MnPd8 in I4/mmm, neutral interstitial C (C(i)), 27 atoms/cell | r2SCAN | N(E) within ~0.4 eV of E_F 0.853 states/eV per atom | spin polarisation near the Fermi level -6.00 % | total magnetic moment per cell 16.6 μ_B | maximum spin magnetic moment on a single atom 4.112 μ_B